optB88-vdW//r²SCAN+rVV10 predicts that isopropoxodimethylaluminium adsorbed on a full inhibitor layer of acetic acid (bound by AcOH + OH* → C2H3O2* + H2O; 3.4 per nm²) on a-SiO<sub>2</sub> with a surface OH coverage of 4.1 per nm² (A = 1.45 nm² per cell) (remark: not checked against measurements; one patch of a glass that a learned potential made; the slab has a lower form) has a non-dissociative adsorption energy (negative if bound) of -1.53 eV.